Calculated properties

At the rev-vdW-DF2 level, a cluster of 6 Ni atoms on graphene (lowest form found, unreacted with the surface) (remark: the same calculation in r2SCAN+rVV10 missed its lab check) shows a cluster binding energy per atom vs. separated adatoms on the surface (positive = bound) of 1.30 eV, a detachment energy of one atom to an isolated adatom of 1.76 eV, an excess energy per atom relative to the bulk metal of 2.03 eV, an energy required to break up into separate 4- and 2-atom clusters on the surface of 2.32 eV and an energy required to break up into separate 3- and 3-atom clusters on the surface of 2.42 eV.